Computed values

## the reaction CH3* → CH2* + H* on Si-terminated TiSi(210) (axes b < c < a)
rev-vdW-DF2 results
remark: this method missed its lab check
activation barrier relative to the adsorbed reactant: 0.87 eV

## *CH2N → *CH2 + *N over Ni(111)
optB88-vdW//rev-vdW-DF2 results
remark: the same calculation in rev-vdW-DF2 missed its lab check
activation barrier relative to the adsorbed reactant: 1.51 eV

## reaction Ta((CH3)3CN)(N(CH3)2)(NH2)* → Ta((CH3)3CN)(NH2)* + N(CH3)2* on N-terminated ε-TaN(10-11)
rev-vdW-DF2 results
remark: this method missed its lab check
activation barrier relative to the adsorbed reactant: 0.90 eV

## *CH2 → *CH + *H over W(110)
optB88-vdW//rev-vdW-DF2 results
remark: the same calculation in rev-vdW-DF2 missed its lab check
activation barrier relative to the adsorbed reactant: 0.22 eV